r2SCAN run on Y4ScCu5 intermetallic [P4/mmm, tetragonal] finished: energy width ΔE of the hyperbolic window = 0.00 eV, interband ε_2 averaged over 800–2500 nm = 31